Simulation summary

| Compound | System | Functional | Remark | Result |
|---|---|---|---|---|
| gaseous (CF3CO)2O | name: trifluoroacetic anhydride | B2GP-PLYP-D3(BJ)//ωB97X-D3(BJ) | not checked against measurements | vertical electron affinity 0.50 eV; negative-ion vertical detachment energy 2.69 eV |
| gaseous AlH2Cl | name: chlorodihydridoaluminium | ωB97M-V//ωB97X-D3(BJ) | not checked against measurements | vertical electron affinity 0.01 eV; adiabatic electron affinity (AEA) 0.49 eV; negative-ion vertical detachment energy 1.36 eV |
| gaseous InH2I | name: dihydridoiodoindium | r2SCAN-D4//ωB97X-D3(BJ) | not checked against measurements; probably a little low, as the bonds to iodine come out too short | vertical electron affinity 0.66 eV; negative-ion vertical detachment energy 2.05 eV |
| gaseous Al(acac)2 | name: bis(acetylacetonato)aluminium | B2GP-PLYP-D3(BJ)//ωB97X-D3(BJ) | not checked against measurements; spin-contaminated | vertical electron affinity 0.61 eV |
| gaseous AlHI2 | name: hydridodiiodoaluminium | ωB97M-V//ωB97X-D3(BJ) | not checked against measurements | vertical electron affinity 0.29 eV; adiabatic electron affinity (AEA) 1.27 eV; negative-ion vertical detachment energy 2.19 eV |
| gaseous AlClBr2 | name: dibromochloroaluminium | B2GP-PLYP-D3(BJ)//ωB97X-D3(BJ) | not checked against measurements | vertical electron affinity 0.21 eV; adiabatic electron affinity (AEA) 1.44 eV; negative-ion vertical detachment energy 2.64 eV |
| gaseous NiOCl | name: chlorooxonickel | ωB97M-V//ωB97X-D3(BJ) | not checked against measurements | vertical electron affinity 3.34 eV; adiabatic electron affinity (AEA) 3.33 eV; negative-ion vertical detachment energy 3.40 eV |
| gaseous ReI2 | name: rhenium diiodide | CCSD(T)//ωB97X-D3(BJ) | not checked against measurements; probably a little low, as the bonds to iodine come out too short | vertical electron affinity 2.33 eV; negative-ion vertical detachment energy 2.34 eV |
| gaseous TiMe3 | name: trimethyltitanium | CCSD(T)//ωB97X-D3(BJ) | not checked against measurements; spin-contaminated | vertical electron affinity 0.34 eV |
| gaseous Ni(EtCp) | name: (ethylcyclopentadienyl)nickel | r2SCAN-D4//ωB97X-D3(BJ) | not checked against measurements | vertical electron affinity 0.89 eV |
| gaseous YCl2I | name: dichloroiodoyttrium | CCSD(T)//ωB97X-D3(BJ) | not checked against measurements; probably a little low, as the bonds to iodine come out too short | vertical electron affinity 1.48 eV; negative-ion vertical detachment energy 1.74 eV |
| gaseous SiFI3 | name: fluorotriiodosilane | B2GP-PLYP-D3(BJ)//ωB97X-D3(BJ) | not checked against measurements | vertical electron affinity 0.41 eV; adiabatic electron affinity (AEA) 1.55 eV; negative-ion vertical detachment energy 2.59 eV |
| gaseous MoCl5(OMe2) | name: pentachloro(dimethyl ether)molybdenum | ωB97M-V//ωB97X-D3(BJ) | not checked against measurements | vertical electron affinity 3.81 eV |
| gaseous BBr3 | name: boron tribromide | r2SCAN-D4//ωB97X-D3(BJ) | not checked against measurements | vertical electron affinity 0.43 eV; adiabatic electron affinity (AEA) 1.04 eV; negative-ion vertical detachment energy 2.04 eV |
| gaseous SeI | name: selenium monoiodide | B2GP-PLYP-D3(BJ)//ωB97X-D3(BJ) | not checked against measurements; probably a little low, as the bonds to iodine come out too short | vertical electron affinity 2.29 eV; negative-ion vertical detachment energy 2.41 eV |
| gaseous Ru(CO)(PH3) | name: carbonyl(phosphine)ruthenium | ωB97M-V//ωB97X-D3(BJ) | not checked against measurements; unsure, as CCSD(T) disagrees; a ground state's spin is unsure | vertical electron affinity 0.72 eV; adiabatic electron affinity (AEA) 0.81 eV |
| gaseous MoFCl3 | name: trichlorofluoromolybdenum | CCSD(T)//ωB97X-D3(BJ) | not checked against measurements; spin-contaminated | vertical electron affinity 1.73 eV |
| gaseous SiOFBr | name: bromofluorooxosilicon | CCSD(T)//ωB97X-D3(BJ) | not checked against measurements | vertical electron affinity 0.48 eV; adiabatic electron affinity (AEA) 1.75 eV; negative-ion vertical detachment energy 2.96 eV |
| gaseous IrHF | name: fluorohydridoiridium | CCSD(T)//ωB97X-D3(BJ) | not checked against measurements; a ground state's spin is unsure; not a one-electron transition, so may not be a spectrum's first strong band | vertical electron affinity 1.67 eV |
| gaseous GeHI3 | name: triiodogermane | B2GP-PLYP-D3(BJ)//ωB97X-D3(BJ) | not checked against measurements; probably a little low, as the bonds to iodine come out too short | vertical electron affinity 1.03 eV; negative-ion vertical detachment energy 2.76 eV |
| gaseous TiOI | name: iodooxotitanium | PBE0-D3(BJ)//ωB97X-D3(BJ) | not checked against measurements; not a one-electron transition, so may not be a spectrum's first strong band; probably a little low, as the bonds to iodine come out too short | vertical electron affinity 1.51 eV |
| gaseous SiHF | name: fluorosilylene | B2GP-PLYP-D3(BJ)//ωB97X-D3(BJ) | not checked against measurements | vertical electron affinity 0.59 eV; negative-ion vertical detachment energy 0.76 eV |